DFT results

vdW-DF3-opt2 gives the (001) surface of Ni5GeAs2 [Immm] (16.8 Å film) (remark: doubtful: it includes the strain energy of another functional's geometry) a surface energy of 1.20 J/m2.
SevenNet-l3i5 (machine-learned potential) gives the (110) AuCuLa2 surface [Pmn2_1] (film 7.9 angstroms in thickness) a surface energy of 0.53 J/m2.
r²SCAN predicts that the (010) NTiZr surface [C2/m] (film 4.7 angstroms in thickness) has a surface energy of 2.27 J/m2.
HSE06 predicts that the (11-20) surface of LaYBi2 [R-3m] (4.5 Å film) (remark: doubtful: it includes the strain energy of another functional's geometry) has a surface energy of 0.79 J/m2.
PBEsol predicts that the (010) Rh5V surface [Cmmm] (film 11.2 angstroms in thickness) has a surface energy of 2.55 J/m2.
HSE06 gives the (10-10) surface of Sc6IrSb2 [P-62m] (19.8 Å film) (remark: doubtful: it includes the strain energy of another functional's geometry) a surface energy of 0.94 J/m2.
BEEF-vdW predicts that the (001) surface of Ti3V2N4 [C2/m] (12.4 Å film) (remark: doubtful: it includes the strain energy of another functional's geometry) has a surface energy of 2.49 J/m2.
r²SCAN predicts that the (110) surface of Ca2Pd3 [Cmce] (4.7 Å film) has a surface energy of 1.18 J/m2.
PBEsol predicts that the (10-11) surface of hcp Ru [P63/mmc] (10.2 Å film) has a surface energy of 3.38 J/m2.
HSE06 predicts that the (110) Co2Fe3Pd surface [P4/mmm] (film 7.7 angstroms in thickness) (remark: doubtful: it includes the strain energy of another functional's geometry) has a surface energy of 2.09 J/m2.
PBEsol gives the (010) Ru6SiV5 surface [Cmmm] (film 19.0 angstroms in thickness) a surface energy of 2.87 J/m2.
WC predicts that the (11-20) AgGe2La2Pd surface [P-6m2] (film 8.8 angstroms in thickness) (remark: doubtful: it includes the strain energy of another functional's geometry) has a surface energy of 1.31 J/m2.
PET-OMAD-S (machine-learned potential) gives the (010) surface of MgSc5N6 [C2/m] (14.2 Å film) a surface energy of 2.82 J/m2.
r²SCAN predicts that the (10-10) BaNi3 surface [R-3m] (film 11.7 angstroms in thickness) has a surface energy of 1.44 J/m2.
HSE06 gives the (11-20) surface of Mg2PbS3 [P-3m1] (3.8 Å film) a surface energy of 0.30 J/m2.
HISS gives the (101) Si3VW4 surface [I4/mcm] (film 10.7 angstroms in thickness) (remark: doubtful: it includes the strain energy of another functional's geometry) a surface energy of 2.73 J/m2.
optPBE-vdW predicts that the (11-20) BaGaPd2 surface [R-3m] (film 8.8 angstroms in thickness) (remark: doubtful: it includes the strain energy of another functional's geometry) has a surface energy of 0.84 J/m2.
MACE-MPA-0 (machine-learned potential) gives a (010) slab of bismuth niobate (BiNbO4) [C2/c] (film 11.2 angstroms in thickness) a surface energy of 0.63 J/m2.
MACE-MPA-0 (machine-learned potential) gives the (100) MoPt4Rh4 surface [I4/mmm] (film 8.2 angstroms in thickness) a surface energy of 2.20 J/m2.
HSE06 gives the (11-20) CaCuSb surface [P6_3/mmc] (film 8.8 angstroms in thickness) (remark: doubtful: it includes the strain energy of another functional's geometry) a surface energy of 0.86 J/m2.
LDA predicts that the (110) Co4Ga5Mn surface [P4/mmm] (film 4.0 angstroms in thickness) (remark: doubtful: it includes the strain energy of another functional's geometry) has a surface energy of 2.14 J/m2.
r²SCAN gives the (100) Au2BaBiIn surface [I-4m2] (film 7.0 angstroms in thickness) a surface energy of 0.59 J/m2.
PBEsol gives the (11-20) BaGaIrO6 surface [P312] (film 10.4 angstroms in thickness) a surface energy of 0.60 J/m2.
r²SCAN predicts that the (001) C2Hf2Ti surface [C2/m] (film 11.7 angstroms in thickness) has a surface energy of 2.17 J/m2.